DFT results

Crystal  Space group  System  Theory  Density of electronic states g(E) within roughly 0.4 eV on either side of the Fermi level [states/eV per atom]
Ir1 Nb3  Pm-3n  Pt-for-Ir substitution, 1 out of 8  LDA (VWN)  0.820
As2 Ca6 Ni1  P-62m  -  HSE06  0.424
Al10 Cu1 Pt1 W4  Fmmm  Zn-for-Al substitution (next to 6 Al, 1 Cu, 1 Pt and 4 W), 1 out of 20  r2SCAN  0.347
ZrTaNb  Cm  -  r2SCAN  1.284